Compound & Space group & System & Method & Remark & Result \\
\hline
gadolinium-doped wurtzite GaN (8.33% of cation sites) & - & (0001) growth plane, 0% biaxial strain, disorder represented by a single quasi-random Ga44Gd4N48 supercell & DFT (LDA) & the same calculation in r2SCAN+rVV10 missed its lab check & ion-clamped dielectric constant perpendicular to c 5.97; ε∞,∥ 6.12 \\
P42/nmc-phase Hf0.5Zr0.5O2 whose cation sites are 9.38% Mn and whose O sites are 4.69% vacant, the vacancies compensating the dopant & - & cell and ions relaxed to zero stress, single Zr15Hf14Mn3O61 SQS cell & r²SCAN+rVV10 & this method missed its lab check; the tetragonal cell is distorted, and is tetragonal only on average; an electronic state is unsure & total energy difference with respect to the polar Pca2_1 polymorph -28.0 meV per formula unit \\
In-Ga-Zn oxide (amorphous, 2:1:2 metal atomic ratio) & - & Zn atom (bonded to 4 O; 3.79 Å from the defect) at an O vacancy holding one H (charge -1; as H on metal; the missing O was bonded to 1 In, 1 Ga and 1 Zn; nearest metals Ga at 1.9 Å, Zn at 1.9 Å, In at 2.2 Å, In at 3.5 Å and Ga at 3.5 Å) & DFT (r2SCAN) & such values missed their lab check; a learned potential made the glass; it may ionize in a larger cell; metals trap two of the electrons, and in HSE06 such forms are almost never as stable as charge +1; the sign means little, as η is near 1 & C_Q(⁶⁷Zn) 14.1 MHz; electric field gradient asymmetry parameter 0.94 \\
the reactant complex of the gas-phase protolysis MoH2Cp2 + HI → MoH2CpI + CpH & - & singlet & ωB97M-V//ωB97X-D3(BJ) & not checked against measurements & enthalpy minus the summed enthalpies of the isolated reactants, all at 298 K -27.7 kJ/mol \\
gaseous SbCl3(thf) & - & thf: tetrahydrofuran & PBE0-D3(BJ) & - & permanent electric dipole moment 5.06 D; E(HOMO) -7.98 eV; calculated ΔE_HOMO-LUMO 6.30 eV; zero-point energy (ZPE) 321.0 kJ/mol; S°(298 K) 481 J/(mol K); harmonic ν̃ of the most intense IR band 337 cm^-1 \\
rutile MgF2 & P42/mnm & H-for-F substitution & hybrid DFT (HSE06) & the host's gap may be too narrow & charge-state transition level (+2/0) referenced to the VBM 4.16 eV; charge-state transition level (+2/0) under the CBM 5.31 eV \\
Mo–ligand bond cleavage in Mo((CH3)3CN)(N(CH3)2)* yielding Mo(N(CH3)2)* + (CH3)3CN* on Mo(110) & - & - & harmonic transition-state theory on RPBE//rev-vdW-DF2 & no saddle was found on the path & 200 °C forward rate constant, log10(k/s⁻¹) 12.2; 300 °C forward rate constant, log10(k/s⁻¹) 12.5; 400 °C forward rate constant, log10(k/s⁻¹) 12.7; log10 of the site-normalized backward rate constant in s⁻¹ at unit coverages, 300 °C 9.2 \\
wurtzite-structure GaN containing 16.7 at.% magnesium and 16.7 at.% hafnium relative to total cations & - & (0001) growth plane, +2% biaxial strain, disorder represented by a single quasi-random Ga32Mg8Hf8N48 supercell & r²SCAN+rVV10 & not checked against measurements & electromechanical coupling factor kt² 17.9 % \\
Sc2RuIn & P4/mmm & (111)-oriented single crystal, current in the (111) plane at 90° to [1-10], completely diffuse boundary scattering at the surfaces & r²SCAN + a Boltzmann size-effect model & not checked against measurements; its bulk resistivity comes from a calculation that missed its lab check & ρ(295 K) of a square wire, w = h = 5 nm 29.0 micro-ohm cm; ρ(295 K) of a square wire, w = h = 10 nm 19.4 micro-ohm cm; ρ(295 K) of a square wire, w = h = 20 nm 14.5 micro-ohm cm \\
gaseous SeMe(vinyl)⁺ & - & doublet, cation of: methyl(vinyl)selenium & ωB97X-D3(BJ) & - & zero-point vibrational energy (ZPVE) 2.179 eV \\
the reaction Al(N(CH3)2)2(iPr-amd)* → Al(N(CH3)2)2* + iPr-amd* on Al-terminated θ-CuAl2(001) & - & iPr-amd: N,N'-diisopropylacetamidinate & harmonic transition-state theory on optB88-vdW//rev-vdW-DF2 & the same calculation in rev-vdW-DF2 missed its lab check on barriers; the surface itself rearranges; a much lower path may exist; DFT didn't follow the whole path & 200 °C forward rate constant, log10(k/s⁻¹) -9.0; 300 °C forward rate constant, log10(k/s⁻¹) -5.1; 400 °C forward rate constant, log10(k/s⁻¹) -2.3; log10 of the site-normalized backward rate constant in s⁻¹ at unit coverages, 300 °C -8.6; common logarithm of the reaction probability per molecule striking the surface from the gas at 300 °C -7.7 \\
N vacancy near the interface of pseudomorphic Al0.25Ga0.75N on GaN(0001) & - & in GaN, 0.9 Å from interface 2 (GaN (000-1), N face, against Al0.25Ga0.75N), 1 Al + 3 Ga neighbours & hybrid DFT (HSE06) & one site in one model; this method missed its lab check & U_eff (q = +2) -0.19 eV; U_eff (q = +1) 2.75 eV; U_eff (q = 0) 0.15 eV \\
a-TiO2 with an OH site density of 4.1 sites/nm² & - & MoCl5 adsorbed on a full inhibitor layer of butylphosphonic acid (bound by BuPO3H2 + OH* → PC4H10O3* + H2O; 3.4 per nm²), less one molecule per cell,, 1.46 nm² supercell, gas pressure 10 Pa & transition-state theory on rev-vdW-DF2//r²SCAN+rVV10 & not checked against measurements; one patch of a glass that a learned potential made; the reference layer relaxed to a lower form; with estimated vibrations & log10 of the fractional coverage of physisorbed or chemisorbed intact molecules in equilibrium with the gas at 400 °C, not counting reactions -7.1 \\
Zn/Hf co-doped zinc-blende AlN (4.17% Zn and 4.17% Hf, as fractions of cation sites) & - & cell and ions relaxed to zero stress, single Al44Zn2Hf2N48 SQS cell & HSE06 on r²SCAN+rVV10 geometries & not checked against measurements & energy above the wurtzite phase 65.1 meV per formula unit \\
P42/nmc-phase HfO2 whose cation sites are 6.25% Nd and whose O sites are 1.56% vacant, the vacancies compensating the dopant & - & -2% biaxial strain relative to the polar phase's (001) plane, lowest-energy orientation for this phase, one Hf30Nd2O63 SQS cell & DFT (r2SCAN) & the same calculation in r2SCAN+rVV10 missed its lab check; the tetragonal cell is distorted, and is tetragonal only on average & mean static relative permittivity at constant strain 35.5; ε⊥ at constant strain (4-fold axis in-plane) 39.0; minimum principal value of the static relative permittivity tensor at fixed strain 23.0; middle principal static relative permittivity at fixed strain 37.4; highest principal component of the static clamped-strain permittivity 46.0 \\
amorphous HfO2 with 6.7 OH per nm² & - & Cl atom (bonded to Al; accepting an H bond from O; one of 2 alike) of intact adsorbed AlCl3, coverage 0.84 per nm² & PBEsol ΔSCF on r²SCAN+rVV10 geometries & its lab check passed, but had no case like this; one small patch, and a learned potential made the glass; a bond of the surface opens & Cl 2p3/2 XPS binding energy referred to the vacuum level of the surface before adsorption and calibrated to a single measured peak 204.12 eV \\